DFT results

| Compound | Functional | Remark | Rh–Cl interatomic distance for the bond that reacts in the first reactant [Å] | Mayer's bond order for the reacting rhodium-chlorine bond in the first-listed reactant | Hirshfeld charge q_Rh in reactant 1 [e] |
|---|---|---|---|---|---|
| protolysis reaction RhCl3(g) + CH3C(O)OH(g) → Rh(CH3C(O)O)Cl2(g) + HCl(g) | ωB97X-D3(BJ) | a ground state's spin is unsure | 2.16 | 1.09 | 0.47 |